Computed values

crystal & symmetry & functional & result \\
\hline
Nb$_2$NS$_2$ & P6$_3$/mmc, hexagonal & r²SCAN+rVV10 & magnetic moment 0.14 μ_B/atom \\
CsTlAg2Te2 & P-3m1 & DD-r²SCANH with spin-orbit coupling & offset of the lowest direct gap above the band gap computed with DD-r²SCANH 0.07 eV \\
rhombohedral RbGeBr$_3$ & - & DFT (r2SCAN) & calculated density 3.66 g/cm³; formation energy with respect to competing phases 17 meV atom⁻¹; cohesive energy (E$_{coh}$) 2.91 eV/atom \\
La$_2$Bi & I4/mmm, tetragonal & r²SCAN+rVV10 & magnetic moment 0.31 μ_B/atom \\
ScTiGe & I4/mmm & DFT-PBE & maximum local magnetic moment 0.41 μB; saturation magnetization 0.00 T; abs(P(E$_F$)) 0.0 %; min(E$_{non}$-FM) − E$_{FM}$ -6 meV per magnetic atom \\
Tl$_2$SeS & Fmmm, orthorhombic & r²SCAN+rVV10 & magnetic moment 0.00 μ_B/atom \\
Na$_2$BeSi$_5$O$_{12}$ & C222$_1$, orthorhombic & DFT (r2SCAN) & calculated density 2.51 g/cm³; formation energy with respect to competing phases 34 meV atom⁻¹; cohesive energy (E$_{coh}$) 6.04 eV/atom \\
TlTaCl$_6$ & R-3, rhombohedral & DFT-PBE & calculated lowest direct bandgap 2.88 eV \\
vaterite-type YBO$_3$ & C2/c, monoclinic & r²SCAN0 & calculated band gap 8.35 eV \\
Cu2ZnTiS4 & I-42m & DFT (r2SCAN) & ΔH$_f$ -0.90 eV/atom \\
Li$_3$CrH$_3$O & Immm, orthorhombic & DFT (r2SCAN) & maximum local magnetic moment 2.23 μB; saturation magnetization 0.00 T; abs(P(E$_F$)) 0.0 %; min(E$_{non}$-FM) − E$_{FM}$ -130 meV per magnetic atom \\
KTlAl$_2$O$_4$ & P2$_1$, monoclinic & DFT (r2SCAN) & magnetic moment 0.00 μ_B/atom \\
(AsCl$_3$)$_2$(Cl$_2$)$_2$(Br$_2$Cl$_2$) & P-1, triclinic & PBE+D3 & magnetic moment 0.00 μ_B/atom \\
NaGd$_2$F$_7$ & C2/m, monoclinic & DFT-PBE & calculated density 5.78 g/cm³; formation energy with respect to competing phases 62 meV atom⁻¹; cohesive energy (E$_{coh}$) 5.39 eV/atom \\
YbNiSb$_2$ & P4/nmm, tetragonal & DFT-PBE & calculated density 8.77 g/cm³; formation energy with respect to competing phases -14 meV atom⁻¹; cohesive energy (E$_{coh}$) 3.56 eV/atom; N(E$_F$) 0.68 per eV per atom \\
Rb$_5$I$_3$BrCl & I4mm, tetragonal & r²SCAN+rVV10 & ΔH$_f$ -1.86 eV/atom \\